Simulation summary

Hf6NiRu5 [Immm] by r²SCAN => N(EF) with SOC 0.23 per eV per atom, cohesive energy Ec including the spin-orbit interaction 6.70 eV atom⁻¹
lithium tetraselenophosphate [P-43m] by HSE06 => theoretical bandgap 2.99 eV